LAK on r2SCAN geometries gives an O atom (bonded to 2 In and 1 Ga; 3.60 Å from the defect) at an O vacancy holding one H (charge +1; as H on metal; the missing O was bonded to 2 In and 2 Zn; nearest metals In at 2.2 Å, Zn at 2.3 Å, Zn at 3.2 Å, In at 3.3 Å and Ga at 3.5 Å) in low-density a-InGaZnO4 (ρ = 5.24 g/cm³) (remark: such values missed their lab check; a learned potential made the glass; includes a lasting rearrangement of the glass) a ¹⁷O NMR quadrupolar coupling parameter C_Q of 3.90 MHz.

LAK on r2SCAN geometries gives an O atom (of a hydroxyl; neighbours Ga at 1.85 Å (which has 4 O), Zn at 1.97 Å (4 O); H at 1.010 Å; 1.01 Å from the defect) at interstitial H (charge -1; as a hydroxyl; nearest metals Zn at 2.4 Å, Ga at 2.4 Å, Zn at 2.4 Å, Zn at 2.7 Å and Zn at 2.7 Å) in amorphous Ga-Zn-O with Ga:Zn = 1:2 (remark: such values missed their lab check; a learned potential made the glass; metals trap two of the electrons, and in HSE06 such forms are almost never as stable as charge +1) a ¹⁷O NMR quadrupolar coupling parameter C_Q of 5.07 MHz and an electric field gradient asymmetry parameter of 0.80.

LAK on r2SCAN geometries gives an O atom (bonded to 3 In at 2.08 to 2.18 Å) in amorphous In-Ga-O with In:Ga = 1:1 (defect-free, quenched sample 1) (remark: such values missed their lab check; a learned potential made the glass) a ¹⁷O NMR quadrupolar coupling parameter C_Q of 4.10 MHz.